First-principles data

[rev-vdW-DF2] solid Hf(C9H20N3)2Cl2 (C9H20N3 has SMILES CCN=C([N-]C(C)(C)C)N(C)C), molecular crystal (hypothetical), prototype: Zr analogue, space group: P21/c, f.u. per primitive cell: 4, disorder: approximated by an ordered model: density = 1.628 g/cm³, lattice constant along the unique axis = 12.038 Å
[r2SCAN+rVV10] Hf0.75Zr0.25O2:Ba (6.25 cat%) in the monoclinic P21/c phase with compensating V_O on 3.12% of sites, zero external stress, random alloy modelled by one Hf23Zr7Ba2O62 SQS: density = 8.951 g/cm³, effective polar phonon frequency = 332 cm-1
[rev-vdW-DF2] solid Ni(hfac)2(MeCN)2, molecular crystal, space group Cmce, 2 formula units per primitive cell: density = 1.842 g/cm³, shortest lattice constant = 7.034 Å, middle lattice constant = 13.840 Å, longest lattice constant = 20.552 Å
[r2SCAN+rVV10] tetragonal (P42/nmc) phase of ZrO2 doped with Na on 6.25% of cation sites, with 4.69% of the O sites vacant for charge compensation, zero external stress, random alloy modelled by one Zr30Na2O61 SQS: density = 5.830 g/cm³, effective polar phonon frequency = 245 cm-1
[r2SCAN+rVV10] N-doped monoclinic Hf0.5Zr0.5O2 (P21/c) with N on 3.12% of anion sites and charge-compensating vacancies on 1.56% of O sites, epitaxially strained to the (111) plane of the polar phase at +2% biaxial strain, in its own lowest-energy orientation, single Hf16Zr16O61N2 SQS: density = 8.191 g/cm³, effective polar phonon frequency = 342 cm-1
[PBEsol] Al2Sc (space group Fd-3m), randomly placed Al vacancies, 5.9 per 100 lattice sites, or 9% of the Al sites: density = 2.98 g/cm³, volume change from the perfect crystal with as many sites (uncertain by 0.5 points or more) = -1.9 %
[PBEsol] cubic CoSi2 (space group Fm-3m), random distribution of In on the Si sublattice, 2.9 defects per 100 lattice sites, i.e. 4% of the Si sublattice: density = 5.31 g/cm³, volume change from the perfect crystal with as many sites (uncertain by 0.5 points or more) = 2.3 %
[rev-vdW-DF2] solid Nb2(C3H9NSi)2(NMe2)6 (C3H9NSi has SMILES C[Si](C)(C)[N-2]), hypothetical P-1 molecular crystal with 6 formula units in the primitive cell, packing taken from the Ta analog: density = 1.340 g/cm³
[r2SCAN+rVV10] beryllium-doped wurtzite Zn0.67Mg0.33O (4.17% of cation sites), zero external stress, random alloy modelled by one Zn30Mg16Be2O48 SQS: density = 4.732 g/cm³, effective polar phonon frequency (perpendicular to c) = 450 cm-1, effective polar phonon frequency (along c) = 417 cm-1
[r2SCAN+rVV10] tetragonal (P42/nmc) phase of HfO2 doped with Ho on 12.5% of cation sites, with 3.12% of the O sites vacant for charge compensation, zero external stress, random alloy modelled by one Hf28Ho4O62 SQS (remark: the tetragonal cell is distorted, and is tetragonal only on average): density = 10.339 g/cm³
[r2SCAN+rVV10] C-doped monoclinic Hf0.5Zr0.5O2 (P21/c) with C on 3.12% of anion sites and charge-compensating vacancies on 3.12% of O sites, zero external stress, random alloy modelled by one Hf16Zr16C2O60 SQS: density = 7.884 g/cm³, effective polar phonon frequency = 352 cm-1
[PBEsol] orthorhombic NiSi (space group Pnma), random distribution of Ti on the Ni sublattice, 12.0 defects per 100 lattice sites, i.e. 24% of the Ni sublattice (remark: the lattice partly rebuilt itself on relaxing; a cell changed shape, which a film might not allow): density = 5.50 g/cm³, volume change from the perfect crystal with as many sites (uncertain by 0.5 points or more) = 7.3 %
[PBEsol] cubic NiAl (space group Pm-3m), random distribution of In on the Al sublattice, 6.1 defects per 100 lattice sites, i.e. 12% of the Al sublattice: density = 6.58 g/cm³, volume change from the perfect crystal with as many sites (uncertain by 0.5 points or more) = 4.3 %
[rev-vdW-DF2] solid Cr(C9H12O3)(CO)3 (C9H12O3 has SMILES COc1cc(OC)cc(OC)c1), molecular crystal, space group R3c, Z = 2 in the primitive cell: density = 1.641 g/cm³, lattice constant a = 12.654 Å, lattice constant c = 13.319 Å, lowest optical phonon wavenumber at Γ = 46 cm-1